DFT results

hybrid DFT (HSE06) predicts that Cs$_{2}$K$_{2}$OI$_{2}$ in I4/mmm, No. 139 has a calculated E$_{g}$^dir of 2.632 eV.
WC predicts that InAl$_{3}$AsSb$_{3}$ in Cm, No. 8 has a conduction-band effective mass of 0.08 m_0.
DFT (r2SCAN) gives LiS in P$\bar{1}$, No. 2 a density ρ of 1.810 g/cm³, an average nearest-neighbor distance ⟨d$_{NN}$⟩ of 2.293 Å, a lattice parameter a of 4.147 Å, a b of 4.282 Å, a c lattice constant of 5.046 Å and a ⟨d⟩ from the Li site to its 5 NNs of 2.517 Å.
DFT-LDA gives MgCu2SiS4 in I-42m (+1.5% biaxial strain in the (001) plane) an energy difference ΔE with respect to the unstrained lattice of 2.410 meV atom⁻¹ and an average in-plane stress (tensile positive) of 1.493 GPa.
HSE12 gives CsRb$_{5}$Cl$_{2}$Br$_{4}$ in C2/m, No. 12 a calculated energy band gap of 5.85 eV.
DFT (PBEsol) predicts that InGaAsSb in P2$_{1}$/m, No. 11 has a density of states within about 0.2 eV of the Fermi energy of 0.408 states/eV per atom.
DFT (r2SCAN) gives RbYSTe in R3m, No. 160 a min. optical phonon freq. at Γ (imag. as negative) of 69.60 cm-1, a mean high-frequency relative permittivity of 5.288, a directionally averaged long-wavelength refractive index of 2.300 and a linear birefringence (e-ray index minus o-ray index) of -0.338.
DFT (r2SCAN) predicts that Mn$_{2}$RuAl$_{3}$ in P4/mmm, No. 123 has a density of states within about 0.4 eV of the Fermi energy of 0.435 states/eV per atom, a spin polarization around the Fermi energy of -25.12 % and a highest spin magnetic moment among all atomic sites of 3.177 μ_B.
PET-OMat-S (machine-learned potential) predicts that YPd$_{2}$Al$_{3}$ in P6/mmm, No. 191 (-1.5% biaxial strain parallel to (10$\bar{1}$0)) has a min. optical phonon freq. at Γ (imag. as negative) of 95.26 cm-1.
hybrid DFT (HSE06) gives WPt$_{3}$In$_{2}$ in P4/mmm, No. 123 (remark: without LO-TO splitting) a highest-frequency Γ mode without LO–TO splitting of 162 cm-1.
r2SCAN+D3(BJ) gives TiMo$_{3}$S$_{5}$Te$_{3}$ in P3m1, No. 156 a formation energy per atom of -0.82 eV per atom.
r2SCAN+rVV10 predicts that Sn$_{3}$Se$_{4}$ in C2/m, No. 12 has a density of states within about 0.2 eV of the Fermi energy of 0.382 states/eV per atom.
HSE12s predicts that TaNiSi in F$\bar{4}$3m, No. 216 (P = 15 GPa) has a calculated energy band gap of 0.00 eV.
DFT (r2SCAN) gives LaAu2ZnGa2 in P-3m1 a bulk resistivity at room temperature of 37.9 μΩ·cm.
PET-OMAD-S (machine-learned potential) predicts that RuPdSi2 in P4/mmm (remark: without LO-TO splitting) has a highest-frequency Γ mode without LO–TO splitting of 401 cm-1.
DFT (PBEsol) predicts that MnSb$_{2}$ in I4/mcm, No. 140 has a volume per atom of 19.7 Å³ per atom.